Computed values

Q: What does PW91 give for Zr4Al2CN in P-3m1?
A: The density of states within about 0.2 eV of the Fermi level is 0.368 states/eV per atom.

Q: What does r²SCAN give for MnAu in Pm-3m (remark: not the ground state)?
A: The density of states within about 0.2 eV of the Fermi level is 0.413 states/eV per atom, the mean Fermi velocity is 9.485 10⁵ m/s, the spin polarisation near the Fermi level is -33.44 % and the largest spin moment on one atom is 4.166 μB.
When MnAu (CsCl type, tetragonally distorted at room temperature, P4/mmm) is measured, the ordered moment is 4.6 μB (for Mn, extrapolated to 0 K).

Q: What does LDA give for VNbO4 in Cmmm?
A: The density of states within about 0.2 eV of the Fermi level is 0.608 states/eV per atom, the spin polarisation near the Fermi level is 76.74 % and the largest spin moment on one atom is 1.281 μB.

Task: estimate the revTPSS result for NiGaZn₂ in P4/mmm.
Answer: density of states within about 0.2 eV of the Fermi level 0.334 states/eV per atom and mean Fermi velocity 8.017 10⁵ m/s

Q: What does LDA give for SrSn₂Si₂ in P3̄m1 (+2.25% uniaxial strain along [0001], other dimensions held) (remark: doubtful)?
A: The density of states within about 0.2 eV of the Fermi level is 0.266 states/eV per atom.

Task: estimate the r²SCAN result for Ga₂Al₂N₂AsP in P2 (+1% biaxial strain in the (001) plane) (remark: doubtful).
Answer: density of states within about 0.2 eV of the Fermi level 0.063 states/eV per atom

Task: estimate the GGA-PBEsol result for zinc tin nitride in P6̄m2 (remark: doubtful).
Answer: density of states within about 0.2 eV of the Fermi level 0.105 states/eV per atom

Task: estimate the LDA result for tantalum disilicide in I4/mmm (on the lattice of ZrSi2).
Answer: density of states within about 0.2 eV of the Fermi level 0.301 states/eV per atom and mean Fermi velocity 6.815 10⁵ m/s

Q: What does MS2 give for LaBi2 in Cmmm?
A: The density of states within about 0.2 eV of the Fermi level is 0.514 states/eV per atom.

Task: estimate the rSCAN result for IrWO₅ in Amm2 (+0.8% biaxial strain in the (001) plane).
Answer: density of states within about 0.2 eV of the Fermi level 0.249 states/eV per atom, energy relative to the unstrained cell 3.058 meV/atom and mean in-plane stress, positive in tension 4.864 GPa

Task: estimate the RPBE result for LaYTi₂Se₆ in Fm3̄m.
Answer: density of states within about 0.2 eV of the Fermi level 0.611 states/eV per atom

Task: estimate the GGA-PBE result for Fe₄CoNi in Amm2 (+2.25% shear strain between [010] and [100]).
Answer: density of states within about 0.2 eV of the Fermi level 0.922 states/eV per atom, spin polarisation near the Fermi level -63.49 %, largest spin moment on one atom 2.743 μB, energy relative to the unstrained cell 2.229 meV/atom and shear stress 2.690 GPa

Task: estimate the revPBE result for hexagonal close-packed nickel (-1.5% biaxial strain in the (0001) plane).
Answer: density of states within about 0.2 eV of the Fermi level 1.962 states/eV per atom, spin polarisation near the Fermi level -83.17 %, largest spin moment on one atom 0.663 μB, energy relative to the unstrained cell 8.617 meV/atom and mean in-plane stress, positive in tension -8.172 GPa
In experiments on unstrained Ni (fcc, Fm-3m), the ordered moment is 0.6 μB (for Ni, 0 K, neutron diffraction).

Task: estimate the LDA result for MnPdTe2 in P-3m1 (-0.5% uniaxial strain along [0001]).
Answer: density of states within about 0.2 eV of the Fermi level 0.552 states/eV per atom, spin polarisation near the Fermi level 8.61 % and largest spin moment on one atom 3.604 μB

Task: estimate the PBE+D4 result for Hg₂PCl in P3m1.
Answer: density of states within about 0.2 eV of the Fermi level 0.152 states/eV per atom

Task: estimate the GGA-PBEsol result for Pb₂ZrNbO₆ in P4/mmm.
Answer: density of states within about 0.2 eV of the Fermi level 0.437 states/eV per atom

Task: estimate the GGA-PBE result for HfNiGe in P4/nmm (on the lattice of PdNiGe).
Answer: density of states within about 0.2 eV of the Fermi level 0.432 states/eV per atom

Task: estimate the LDA result for Ni3Ag in Cmmm.
Answer: density of states within about 0.2 eV of the Fermi level 1.526 states/eV per atom, mean Fermi velocity 2.105 10⁵ m/s, spin polarisation near the Fermi level -69.84 % and largest spin moment on one atom 0.516 μB

Q: What does GGA-PBEsol give for NbWMoSi₆ in Fmm2 (+1.2% biaxial strain in the (001) plane)?
A: The density of states within about 0.2 eV of the Fermi level is 0.294 states/eV per atom, the energy relative to the unstrained cell is 6.261 meV/atom and the mean in-plane stress, positive in tension is 6.086 GPa.

Task: estimate the GGA-PBE result for an ultrathin sheet of NbSSe (on the lattice of MoSSe).
Answer: density of states within about 0.2 eV of the Fermi level 0.908 states/eV per atom

Task: estimate the GGA-PBE result for NbWO₄ in Cmmm (+2.25% uniaxial strain along [001], other dimensions held).
Answer: density of states within about 0.2 eV of the Fermi level 0.524 states/eV per atom, energy relative to the unstrained cell 6.532 meV/atom and uniaxial stress, positive in tension 8.279 GPa

Task: estimate the LDA result for TaNbO₄ in Cmmm.
Answer: density of states within about 0.2 eV of the Fermi level 0.465 states/eV per atom

Q: What does LDA give for Ti₄C₃N in Pm3̄m?
A: The density of states within about 0.2 eV of the Fermi level is 0.229 states/eV per atom.

Q: What does r²SCAN give for ZrHfSi2 in Pmmm?
A: The density of states within about 0.2 eV of the Fermi level is 0.398 states/eV per atom and the mean Fermi velocity is 4.534 10⁵ m/s.

Task: estimate the GGA-PBEsol result for fcc tin (-2.4% uniaxial strain along [111]).
Answer: density of states within about 0.2 eV of the Fermi level 0.528 states/eV per atom and mean Fermi velocity 14.96 10⁵ m/s

Task: estimate the GGA-PBE result for InGaNAs in R3m (+1% uniaxial strain along [0001]).
Answer: density of states within about 0.2 eV of the Fermi level 0.115 states/eV per atom, energy relative to the unstrained cell 0.844 meV/atom and uniaxial stress, positive in tension 1.379 GPa

Q: What does optB88-vdW give for SnWSe₄ in P2/m (at 1 GPa)?
A: The density of states within about 0.2 eV of the Fermi level is 0.349 states/eV per atom.

Q: What does r²SCAN give for OsAgS₃ in R3c (+2% biaxial strain in the (0001) plane)?
A: The density of states within about 0.2 eV of the Fermi level is 0.656 states/eV per atom.

Task: estimate the LDA result for indium nitride in Fm3̄m (on the lattice of PrN) (remark: doubtful).
Answer: density of states within about 0.2 eV of the Fermi level 0.267 states/eV per atom

Q: What does GGA-PBEsol give for dinickel germanide in P6₃/mmc?
A: The density of states within about 0.2 eV of the Fermi level is 0.595 states/eV per atom.

Q: What does AM05 give for ZrWSi in P6̄2m?
A: The density of states within about 0.2 eV of the Fermi level is 0.977 states/eV per atom.

Q: What does LDA give for SnSi2Ge3 in P3m1 (+3% biaxial strain in the (0001) plane)?
A: The density of states within about 0.2 eV of the Fermi level is 0.048 states/eV per atom.